r2SCAN+rVV10 gives IrO<sub>2</sub>(100)/Sr<sub>2</sub>B<sub>2</sub>O<sub>5</sub>(001) (remark: this method failed a lab check: work of separation) an interfacial work of separation of 1.21 J/m^2.
r2SCAN+rVV10 gives Cr<sub>2</sub>AlC(10-10)/LaZn<sub>5</sub>(10-10) an interfacial work of separation of 2.57 J/m^2, a shortest interfacial contact distance of 2.55 Å and a contact potential difference V<sub>CPD</sub> of 0.269 eV.
r2SCAN+rVV10 gives Cu(100)/BaSe(100) (remark: this method failed a lab check: work of separation) an interfacial work of separation of 0.917 J/m^2.
r2SCAN+rVV10 gives Pnma SnSe(100) on P63/mmc SrIn2P2(10-10) an interfacial work of separation of 0.433 J/m^2, a shortest interfacial contact distance of 2.83 Å and an interface dipole potential of 0.253 eV.
r2SCAN+rVV10 predicts that CsF(100)/CsAu(100) has an interfacial work of separation of 0.249 J/m^2, a shortest interfacial contact distance of 2.89 Å and an interface dipole potential of 0.358 eV.
r2SCAN+rVV10 gives Ca<sub>3</sub>WO<sub>6</sub>(10-1)/Ge(110), coincidence cell 2 an interfacial work of separation of 1.29 J/m^2, a shortest interfacial contact distance of 1.88 Å and an interface dipole potential of -1.44 eV.
r2SCAN+rVV10 predicts that In<sub>4</sub>Se<sub>3</sub>(010)/AlGaAs<sub>2</sub>(001) [zincblende (100)] has an interfacial work of separation of 0.370 J/m^2, a shortest interfacial contact distance of 2.69 Å and an interface dipole potential of -0.366 eV.
r2SCAN+rVV10 gives ScPt<sub>3</sub>(100)/PbTi<sub>3</sub>O<sub>7</sub>(001), coincidence cell 2 (remark: this method failed a lab check: work of separation) an interfacial work of separation of 1.88 J/m^2.
r2SCAN+rVV10 gives PbTe(111)/KSmS<sub>2</sub>(0001) an interfacial work of separation of 0.708 J/m^2, a shortest interfacial contact distance of 2.79 Å and an interface dipole potential of 3.30 eV.
r2SCAN+rVV10 predicts that PtCoO<sub>2</sub>(0001)/InSe(0001) (P-6m2) (remark: this method failed a lab check: work of separation) has an interfacial work of separation of 1.67 J/m^2.
r2SCAN+rVV10 gives Co<sub>2</sub>AlSi<sub>2</sub>(0001)/InGaO<sub>3</sub>(0001) (remark: this method failed a lab check: work of separation) an interfacial work of separation of 1.78 J/m^2.
r2SCAN+rVV10 predicts that Zr<sub>2</sub>Si(101)/ZnGa<sub>2</sub>Se<sub>4</sub>(100) (remark: this method failed a lab check: work of separation) has an interfacial work of separation of 2.19 J/m^2.
r2SCAN+rVV10 predicts that R-3m SrCN2(01-12) on Ibam Ba2ZnAs2(010) has an interfacial work of separation of 0.553 J/m^2, a shortest interfacial contact distance of 2.80 Å and an interface dipole potential of -0.192 eV.
r2SCAN+rVV10 predicts that two-layer PdCl<sub>2</sub> has a work of adhesion of 0.260 J/m^2, an in-plane interlayer spring constant per unit area (k<sub>∥</sub>) of 24.4 GPa/nm and a spacing between the closest atomic planes of the two layers of 2.59 Å.
r2SCAN+rVV10 gives Mg(0001)/TiTe<sub>2</sub>(0001) an interfacial work of separation of 0.658 J/m^2, a shortest interfacial contact distance of 2.86 Å and a contact potential difference V<sub>CPD</sub> of -1.16 eV.
r2SCAN+rVV10 predicts that Fm-3m Ag(110) on R-3m KTbS2(10-14) (remark: this method failed a lab check: work of separation) has an interfacial work of separation of 0.950 J/m^2.
r2SCAN+rVV10 gives Cu<sub>3</sub>Au(100)/Mg<sub>2</sub>NF(001) (remark: this method failed a lab check: work of separation) an interfacial work of separation of 1.36 J/m^2.
r2SCAN+rVV10 predicts that Mg<sub>3</sub>NF<sub>3</sub>(100)/CsPbCl<sub>3</sub>(100) has an interfacial work of separation of 0.800 J/m^2, a shortest interfacial contact distance of 2.58 Å and an interface dipole potential of -0.393 eV.
r2SCAN+rVV10 predicts that Mg(0001)/tetragonal MoO<sub>2</sub>(101) has an interfacial work of separation of 1.73 J/m^2 and a shortest interfacial contact distance of 1.96 Å.
r2SCAN+rVV10 gives Ti<sub>3</sub>InN(100)/TiC(100) an interfacial work of separation of 4.70 J/m^2, a shortest interfacial contact distance of 2.04 Å and a contact potential difference V<sub>CPD</sub> of -0.840 eV.
r2SCAN+rVV10 predicts that Cu<sub>2</sub>GeS<sub>3</sub>(010)/InP(110) has an interfacial work of separation of 0.722 J/m^2, a shortest interfacial contact distance of 2.16 Å and an interface dipole potential of 0.809 eV.
r2SCAN+rVV10 gives InS(101)/6H SiC(0001)A, coincidence cell 2 an interfacial work of separation of 2.79 J/m^2, a shortest interfacial contact distance of 2.14 Å and an interface dipole potential of 0.268 eV.
r2SCAN+rVV10 gives Bi<sub>4</sub>Si<sub>3</sub>O<sub>12</sub>(100)/SiO<sub>2</sub>(110) (I-42d), coincidence cell 2 an interfacial work of separation of 0.950 J/m^2, a shortest interfacial contact distance of 1.61 Å and an interface dipole potential of -0.238 eV.
r2SCAN+rVV10 gives P6/mmm TiB2(10-11) on P-6m2 NbN(10-10), fit 2 an interfacial work of separation of 2.83 J/m^2, a shortest interfacial contact distance of 1.51 Å and a contact potential difference V<sub>CPD</sub> of -1.03 eV.